Simulation summary

| compound | symmetry | functional | remark | net magnetization [μB per atom] | observed |
|---|---|---|---|---|---|
| rhombohedral BFO | - | LAK | in its own antiferromagnetic order | 0.00 | BiFeO3 (perovskite): saturation moment per atom 0.01 μB (in a saturating field, 5 K, weak ferromagnetism of canted antiferromagnet, epitaxial film, SQUID magnetometry) |
| hcp terbium metal | - | r²SCAN0 | 4f moments left out | 0.75 | saturation moment per atom 9.34 μB (magnetization) |
| LaV2Al20 | Fd-3m | revTPSS | - | 0.00 | - |
| hexagonal Gd₅Si₃ (gadolinium silicide) | P6₃/mcm, No. 193 | PBE+D3 | - | 4.68 | - |
| hexagonal Mn₅Si₃ | - | r²SCAN+rVV10 | - | 1.74 | - |
| fcc iridium | Fm3̄m, No. 225 | revPBE | - | 0.00 | - |
| tetragonal intermetallic Sc₂Co | I4/mcm, No. 140 | GGA-PBE | - | 0.00 | - |
| tetragonal yttrium nickel borocarbide | I4/mmm, No. 139 | LAK | - | 0.02 | - |